Calculated properties

1. maricite NiNaPO4 (#62): r2SCAN magnetic moment 0.00 μB/atom
2. SrY2Al2O7 (strontium yttrium aluminum oxide) (#139): r²SCANh formation energy -3.58 eV/atom
3. La2Ni2O5 (P4/mmm): r²SCAN+U largest atomic moment 1.57 μB, magnetisation 0.00 T, lead of parallel spins over the best other order -58 meV per magnetic atom
4. BaCo2S4 (barium cobalt sulfide) (#87): r2SCAN density 4.19 g/cm³, energy above competing phases 127 meV/atom, cohesive energy 4.27 eV/atom
5. rock salt SnS, compare: structure: PBEsol against the same structure energy in PBEsol above the lower structure in its try's report 42 meV per atom
6. K2Mn3V2O10H2 (#12): r²SCAN+U calculated least direct gap 2.29 eV
7. V2Co2GaSb (I-42d): r²SCAN+rVV10 magnetic moment 0.00 μB/atom
8. La2Zn2I (lanthanum zinc iodide) (#194): PBE formation energy -0.69 eV/atom
9. LiFeF3 (lithium iron fluoride) (#70): r²SCAN+U density 3.54 g/cm³
10. Ba2CoMnO6 (barium cobalt manganese oxide) (#12), double counting: fixed, kelvin: 600: PBEsol+DMFT at 600 K with a fixed double counting, paramagnetic paramagnet's largest lasting local moment along one axis by DMFT 2.8 μB, largest instantaneous local moment along one axis by DMFT 3.06 μB
11. NdTe2Se (#63): rev-vdW-DF2 formation energy -1.17 eV/atom
12. B2CS (R3m): r2SCAN volume 10.8 Å³/atom
13. ThHf2O6 (P321): r²SCAN+rVV10 calculated band gap 3.88 eV
14. Co2Be3Si (cobalt beryllium silicide) (#139): r2SCAN density 5.33 g/cm³, energy above competing phases 44 meV/atom, cohesive energy 4.54 eV/atom, states at Fermi level 0.24 per eV per atom
15. Sc2ClF5 (#38): HSE06 calculated band gap 6.21 eV
16. CsLuMgTe3 (cesium lutetium magnesium telluride) (#63): PBE volume 38.2 Å³/atom
17. HfB2O5 (#141): r2SCAN formation energy -2.94 eV/atom
18. Li2HgB2 (lithium mercury boride) (#187): PBE volume 13.1 Å³/atom
19. intermetallic Y2WOs3 (#194): PBE volume 18.6 Å³/atom
20. NaYS2 (sodium yttrium sulfide) (#166): PBE formation energy -1.88 eV/atom
21. KNaPdF6 (potassium sodium palladium fluoride) (#129): r2SCAN magnetic moment 0.00 μB/atom
22. intermetallic FeCo2Ir2 (#166): r2SCAN largest atomic moment 3.00 μB, magnetisation 0.18 T, size of the spin polarisation at Fermi level 27 %, lead of parallel spins over the best other order -26 meV per magnetic atom
23. LaAl3B4O12 (#155): r2SCAN volume 9.3 Å³/atom
24. LiAgMnTe2 (lithium silver manganese telluride) (#111): r2SCAN density 5.25 g/cm³, cohesive energy 2.97 eV/atom
25. Cs7Fe2Cl11 (cesium iron chloride) (#12): r²SCAN+U+rVV10 density 3.77 g/cm³
26. Li2Ni3H4 (lithium nickel hydride) (#139): r2SCAN largest atomic moment 0.34 μB, magnetisation 0.00 T, size of the spin polarisation at Fermi level 0.0 %, lead of parallel spins over the best other order -5.4 meV per magnetic atom
27. NiSe2I2Br4 (P-1): r²SCAN+rVV10 formation energy -0.17 eV/atom
28. MgInGaTe4 (magnesium indium gallium telluride) (#82): DD-r²SCANH with spin-orbit coupling calculated band gap 2.31 eV
29. LiAlF4 (C2221): r2SCAN volume 10.8 Å³/atom
30. Rh2CoGe (rhodium cobalt germanide) (#139): r2SCAN volume 13.2 Å³/atom
31. Rb2AuBi (Cmcm): HSE06 calculated band gap 1.47 eV
32. intermetallic Ca3PrPd2Zn2 (#123): r2SCAN density 5.42 g/cm³, energy above competing phases 72 meV/atom, states at Fermi level 0.55 per eV per atom